With HSE06+D3(BJ), we obtain for a Zn dopant on a Si site in CdI2-type silicon disulfide in P-3m1, no. 164 (1/9 substitution) a substitution energy of 3.04 eV.
With OFR2, we obtain for Zr substituting for Ir in A15 Ti3Ir in Pm-3n (1 in 8) a density of states within about 0.4 eV of the Fermi level of 1.351 states/eV per atom.
With HSE12s, we obtain for a Te dopant on a P site (site 1 of 3) in orthorhombic Ca2Ir3RhP4 in C222, no. 21 (1/12 substitution) a density of states within about 0.4 eV of the Fermi level of 0.312 states/eV per atom.
With DFT (PBEsol), we obtain for La substituting for Y in Y3InO in P63/mmc (5.56% La) a density of states within about 0.4 eV of the Fermi level of 0.818 states/eV per atom.
Calculations on an orthorhombic MnFe2(001) slab in Fmmm, no. 69 (film 11.9 angstroms in thickness) with DFT-LDA yield a net magnetic moment of 1.68 μB/atom.
With hybrid DFT (HSE06), we obtain for a Ta dopant on a Zr site in tetragonal Zr2GaSb3 in P-4m2, no. 115 (1/8 substitution) (remark: doubtful: it includes the strain energy of another functional's geometry) a substitution energy of 1.41 eV.
Calculations on a tetragonal K4InBr5(001) slab in I4/m, no. 87 (film 13.1 angstroms in thickness) with HISS (remark: doubtful: it includes the strain energy of another functional's geometry) yield a surface energy of 0.10 J/m2.
With DFT-LDA, we obtain for tetragonal PbCdHg2Se4 in I-42m, no. 121 (remark: doubtful: it includes the strain energy of another functional's geometry) an energy of mixing from PbCd3Se4 and PbHg3Se4 in the I-42m structure of 2.648 meV/atom.
With hybrid DFT (HSE06), we obtain for a monoclinic CuVO3(010) slab in Cm, no. 8 (film 6.3 angstroms in thickness) (remark: doubtful: it includes the strain energy of another functional's geometry) a surface energy of 0.86 J/m2.
Calculations on a Si dopant on a B site in orthorhombic Ca2BN2F in Pnma, no. 62 (1/8 substitution) with DFT (PBEsol) yield a substitution energy of 2.95 eV.
Calculations on L21 TiCu2Al with N12 yield a density of states within about 0.4 eV of the Fermi level of 0.509 states/eV per atom.
Calculations on a trigonal Na6OTe2(10-10) slab in P-3m1, no. 164 (film 5.9 angstroms in thickness) with hybrid DFT (HSE06) yield a theoretical band gap of 1.53 eV.
With r2SCAN+rVV10, we obtain for Mn substituting for V in Ta2NbVN4 in P-6m2 (1 in 4) (remark: doubtful) a substitution energy of 2.09 eV.
With PBEsol+U, we obtain for tetragonal Ta2VO6 in P4_2/mnm, no. 136 (remark: not the ground state) a net magnetic moment of 0.33 μB/atom.
With DFT (PBEsol), we obtain for a slab cut parallel to the (101) plane of BaMg (approximately 12 Å thick) a lattice constant a of 4.295 Å, a lattice constant b of 6.045 Å, a mean distance to the nearest neighbour of 3.557 Å and a height between the outermost atoms of 9.422 Å.
Calculations on Zn3SiGe2P6 in C2 with optB86b-vdW yield a mean electron effective mass of 0.19 m_e.